First-principles data

In2Sn17 [P1]
functional: r²SCAN
volume per atom: 36.7 Å³/atom

BaP2 [P21/c]
functional: r²SCAN+rVV10
volume per atom: 26.6 Å³/atom